Computed values

MgCd2SeSTe (Cm) (+3% biaxial strain in the (001) plane) was studied in HSE (remark: without LO-TO splitting), where its ω_max(Γ) equals 310 cm⁻¹.

AgNCO (Cmcm, no. 63) (under biaxial strain of +2% in the (100) plane) was studied in rVV10 (remark: without LO-TO splitting), where its ω_max(Γ) equals 2091 cm⁻¹.

SnCoGe (F-43m) was studied in LDA (remark: without LO-TO splitting), where its ω_max(Γ) equals 211 cm⁻¹.

Within MACE-MPA-0 (machine-learned potential), VRuPtAu (Pmmm) (+3% biaxial strain in the (100) plane, other dimensions held) (remark: without LO-TO splitting) is found to have an ω_max(Γ) of 174 cm⁻¹.

Within GGA-PBEsol, Ag2ZnSiO4 (Pc, no. 7) (-0.5% [001] uniaxial strain) (remark: without LO-TO splitting) is found to have an ω_max(Γ) of 900 cm⁻¹.

Within GFN1-xTB (tight binding), Pb5Se4Te (R-3m) (at 4 GPa) (remark: without LO-TO splitting) is found to have an ω_max(Γ) of 197 cm⁻¹.

Within GGA-PBEsol, Y3GaAlN5 (I4mm, no. 107) (remark: without LO-TO splitting) is found to have an ω_max(Γ) of 681 cm⁻¹.

Zr2N (R-3m, no. 166) was studied in HISS (remark: without LO-TO splitting), where its ω_max(Γ) equals 555 cm⁻¹.

ZnTa2Se6 (P42/mnm, no. 136) was studied in GGA-PBEsol (remark: without LO-TO splitting), where its ω_max(Γ) equals 258 cm⁻¹.

Within LDA, cubic TiAl3 (remark: without LO-TO splitting) is found to have an ω_max(Γ) of 358 cm⁻¹.

ZrAgIn (P63/mmc, no. 194) was studied in SevenNet-l3i5 (machine-learned potential) (remark: without LO-TO splitting), where its ω_max(Γ) equals 208 cm⁻¹.

YAlCO (P63mc, no. 186) was studied in GGA-PBEsol (remark: without LO-TO splitting), where its ω_max(Γ) equals 772 cm⁻¹.